Calculated properties

## formation of Al(CH3)2* and Cl* from Al(CH3)2Cl* on the Al/Ni-terminated NiAl(110) slab with CO preadsorbed at a surface density of 8.5 nm⁻², slab cell with a surface area of 0.94 nm²
harmonic transition-state theory on r²SCAN+rVV10//rev-vdW-DF2 results
remark: the same calculation in rev-vdW-DF2 missed its lab check on clean surfaces' barriers; the saddle has no imaginary mode on a rigid slab; may be too fast, as any rise to the separated fragments isn't counted
log10 of the rate constant of the forward reaction in s⁻¹ at 200 °C: 8.4
log10 of the rate constant of the forward reaction in s⁻¹ at 300 °C: 9.2
log10 of the rate constant of the forward reaction in s⁻¹ at 400 °C: 9.8

## the reaction Ru(dmbd)(CO)3* + O* → Ru(dmbd)(CO)2* + CO2* on Ru(10-15), dmbd: 2,3-dimethylbutadiene
harmonic transition-state theory on RPBE//rev-vdW-DF2 results
remark: the barrier may be far too high, as the path may not begin at the reactant's lowest pose; only an estimate, as no saddle converged
base-10 logarithm of the per-site forward rate constant in s⁻¹ at 200 °C and unit coverages: -0.5
base-10 logarithm of the per-site forward rate constant in s⁻¹ at 300 °C and unit coverages: 1.9
base-10 logarithm of the per-site forward rate constant in s⁻¹ at 400 °C and unit coverages: 3.7